Formula & Symmetry & System & Theory & Remark & Result \\
\hline
Al10Ge2O19 & Cmc21 & - & HSE06 & - & calculated minimum direct band gap 4.21 eV \\
iron ditelluride & Pa-3 & (100) surface & r2SCAN+rVV10 & - & specific surface energy 0.51 J/m2 \\
WNF & P3 & - & r²SCAN & - & enthalpy of formation -1.41 eV atom⁻¹ \\
Mn2IrPd5 & P4/mmm & - & r²SCAN & - & largest atomic magnetic moment 4.16 Bohr magnetons; saturation magnetization 0.00 T; absolute spin polarisation at the Fermi level 0.00 %; ferromagnetic stabilization energy relative to the lowest competing magnetic order -16 meV per magnetic atom \\
AgBi2SbO6 & R3 & - & r2SCAN+rVV10 & - & net spin moment 0.00 μ_B/atom \\
Ag2CuF6 & Pnnn & - & HSE06 & - & calculated minimum direct band gap 0.46 eV \\
Ga3CrTe6 & P21/m & - & r2SCAN+rVV10 & the magnetic order is undecided & net spin moment 0.30 μ_B/atom \\
CuZn2GaTe4 & I-42m & - & r2SCAN+rVV10 & - & net spin moment 0.00 μ_B/atom \\
U2NiIr3 & P63/mmc & - & r²SCAN & - & ρ_calc 18.12 g/cm3; energy relative to the most stable decomposition products 14 meV atom⁻¹; cohesive energy Ec 6.75 eV atom⁻¹; N(EF) 1.15 per eV per atom \\
In2SnTe & Pmma & (001) surface & r²SCAN & - & specific surface energy 0.28 J/m2 \\
Ti3MoN5 & P21/m & - & r²SCAN & - & enthalpy of formation -1.47 eV atom⁻¹ \\
BiNi2TiO6 & R3 & - & r2SCAN+U+rVV10 & - & ρ_calc 6.97 g/cm3; energy relative to the most stable decomposition products 88 meV atom⁻¹ \\
Ag2OF & Cmcm & - & r²SCAN & - & enthalpy of formation -0.65 eV atom⁻¹ \\
ScRhCu2 & P4mm & - & r²SCAN & - & enthalpy of formation -0.41 eV atom⁻¹ \\
ScRh3O6 & P21/c & - & r²SCAN & - & enthalpy of formation -1.62 eV atom⁻¹ \\
Mn5GaSe8 & F-43m & - & the calculation of magnetocrystalline anisotropy (cubic symmetry alone, to second order) & - & magnetic anisotropy constant K (r²SCAN, self-consistent) 0.00 MJ/m³; self-consistent r2SCAN magnetic anisotropy energy per magnetic atom 0.000 meV; μ0H_a (r2SCAN, self-consistent) 0.0 T; upper bound on (BH)_max from self-consistent r2SCAN 0 kJ/m³; hardness parameter κ from self-consistent r2SCAN calculations 0.00 \\